First-principles data

Pt(100) grown on Cu2ZnGeSe4(001) by r²SCAN+rVV10 → shortest film–substrate distance 2.47 Å, interfacial dipole energy 1.36 eV
LaSe(100) grown on MgGeAs2(001) by r²SCAN+rVV10 (remark: this method failed a lab check: work of separation) → separation work 1.44 J/m²